Computed values

- a-InGaZnO (In:Ga:Zn = 1:4:1), hydroxyl's O at interstitial H (charge +1): r2SCAN with half a core hole (remark: such values missed their lab check; a learned potential made the glass; some sites include a lasting rearrangement of the glass) 1σ width of the distribution of O K-edge spectral centroids over 32 absorbing sites 0.30 eV, E_centroid (O K-edge XAS, 528–548 eV, 1 eV broadening, calibrated to expt. ZnO peak, avg. of the 7 sites bonded to 2 Ga) 540.37 eV, mean O K-edge absorption centroid energy of the 6 O atoms bonded to 1 Ga and 1 Zn (window 528–548 eV, broadening 1 eV, energy scale calibrated to the measured peak of ZnO) 540.38 eV, mean O K-edge absorption centroid energy of the 6 O atoms bonded to 1 In and 1 Ga (window 528–548 eV, broadening 1 eV, energy scale calibrated to the measured peak of ZnO) 540.19 eV, mean O K-edge absorption centroid energy of the 3 O atoms bonded to 1 In and 2 Ga (window 528–548 eV, broadening 1 eV, energy scale calibrated to the measured peak of ZnO) 540.39 eV, O K-edge NEXAFS centroid position (528 to 548 eV, broadened by 1 eV, energy axis calibrated on the experimental ZnO peak, mean of the 4 absorbing sites with a first coordination shell of 1 In, 1 Ga and 1 Zn) 540.27 eV